First-principles data

| formula | space group | system | theory | remark | result |
|---|---|---|---|---|---|
| GaAl$_3$Ru$_2$ | C2 | - | PET-OMat-S+D3(BJ) (machine-learned potential) | - | heat of formation -0.62 eV per atom |
| Ga$_2$PSb | I$\bar{4}$2d | (1 1 0)-oriented surface, 16.3 Å slab | HSE06 | - | computed lowest direct bandgap 1.745 eV |
| GaAlNi$_8$Fe$_6$ | Cmmm | - | HISS | - | magnetic moment 1.39 μB/atom |
| Sr$_3$Ga$_3$Ge$_2$TaO$_{14}$ | P321 | point defect Pb$_{\mathrm{Ga}}$, 1 out of 6 | HSE06 | - | computed largest gap near E$_F$ 2.217 eV; computed E$_{LUMO}$ − E$_{HOMO}$ 1.101 eV; net μ$_{spin}$ per cell 1 μ_B; largest atomic spin magnetic moment 0.189 μ_B |
| Zn$_2$Ca$_3$Sr | P4mm | point defect Au$_{\mathrm{Zn}}$ (next to 4 Ca and 4 Sr), 1 out of 8 | r2SCAN | - | lattice parameter a 3.752 Å; cell parameter along the c axis 13.51 Å; average distance from the dopant site to its 8 nearest neighbors 3.191 Å; relative change in mean atomic volume -0.422 % |
| GaInAs$_2$ | I$\bar{4}$2d | (1 1 0)-oriented surface, 6.2 Å slab | r2SCAN | - | EA 4.50 eV |
| HgCd$_5$S$_3$Te$_2$Se | Cm | - | PET-OMAD-S (machine-learned potential) | - | shear modulus (VRH average) 15.07 GPa; isotropic Young's modulus in the Voigt–Reuss–Hill (VRH) scheme 41.07 GPa; Γ-point frequency of the computational cell's topmost phonon branch 274.1 1/cm; alloy formation enthalpy from the Cm parent compounds Cd$_5$HgS$_3$Te$_3$ and Cd$_5$HgS$_3$Se$_3$ -3.948 meV/atom; Poisson's ratio from the Hill-averaged bulk and shear moduli 0.363; v$_L$ (polycrystal) 3.464 km s⁻¹ |
| CaSrGe | P4/nmm | (1 0 0)-oriented surface, 17.1 Å slab | r2SCAN | - | surface energy σ 0.68 J m⁻² |
| ThNa$_2$F$_6$ | P321 | point defect Cl$_{\mathrm{F}}$ (3-fold site), 1 out of 18 | r2SCANh | - | computed largest gap near E$_F$ 7.395 eV; computed E$_{LUMO}$ − E$_{HOMO}$ 7.395 eV |
| lead monoxide | P2$_1$2$_1$2$_1$ | (0 1 0)-oriented surface, 8.2 Å slab | PBEsol | doubtful: a label or description may not fit the structure that was computed | surface energy σ 0.26 J m⁻² |
| Y3AlN | Pm-3m | In substituting for Al, 1 in 8 | PBEsol | - | mean density of states in a window of roughly ±0.4 eV centred on E$_F$ 0.378 states/eV per atom |
| copper germanium sulfide | Imm2 | point defect Pb$_{\mathrm{Cu}}$, 1 out of 10 | PBEsol | - | mean density of states in a window of roughly ±0.4 eV centred on E$_F$ 0.180 states/eV per atom |
| Au$_2$MgCa | P4/mmm | (1 1 0)-oriented surface, 4.8 Å slab | PBEsol | - | computed E$_g$ 0.00 eV |
| InTi$_3$N | C2/m | (0 1 0)-oriented surface, 8.3 Å slab | r2SCAN | - | average nearest-neighbor distance ⟨d$_{NN}$⟩ 2.201 Å; height difference between the highest and lowest nuclei in the film 6.653 Å; closest atom–atom distance 1.994 Å |
| Rb2ZrClBr5 | I4mm | Se substituting for Cl, 1 in 4 | r2SCAN-L | - | net μ$_{spin}$ per cell 1 μ_B; largest atomic spin magnetic moment 0.460 μ_B |
| Mn$_8$NbHf$_3$ | P3m1 | point defect Mo$_{\mathrm{Hf}}$ (next to 1 Hf, 12 Mn and 3 Nb), 1 out of 9 | PBEsol | - | mean density of states in a window of roughly ±0.4 eV centred on E$_F$ 1.369 states/eV per atom; spin polarization near E$_F$ 2.10 %; largest atomic spin magnetic moment 0.442 μ_B |